DFT results

gaseous Sc(SH), name: (sulfanyl)scandium
functional: ωB97M-V//ωB97X-D3(BJ)
remark: a ground state's spin is unsure; spin-contaminated
Sc 4s share of the orbital emptied by vertical ionization: 66 %
Sc 3d share of the orbital emptied by vertical ionization: 22 %
share of the orbital emptied by vertical ionization that lies outside the free atoms' occupied shells: 11 %
root-mean-square radius of the orbital emptied by vertical ionization: 1.9 Å